Simulation summary

Within DFT (r2SCAN), the (010) surface of NbSn2 (Fddd) (ending in Sn over Nb2Sn2) is found to have a tensile surface stress averaged over directions of 0.9 N/m.
Within DFT (r2SCAN), the (103) KP2Rh2 surface (No. 139) (Rh-terminated, with P beneath) is found to have a tensile surface stress averaged over directions of 0.0 N/m.
Within DFT (r2SCAN), the (010) DyGa2Ni surface (No. 63) (Dy-terminated, with 2 Ga beneath) is found to have a tensile surface stress averaged over directions of 0.5 N/m.
Within r2SCAN+U, the (0001) CrFeO3 surface (No. 148) (Fe-terminated, with 3 O beneath) is found to have a tensile surface stress averaged over directions of -1.5 N/m.